| Crystal | Space group | System | Method | N(E) within ~0.2 eV of EF [states/eV per atom] |
|---|---|---|---|---|
| CrNi4 | I4/m, #87 | (101) surface, 8.7 Å film | optB88-vdW | 1.405 |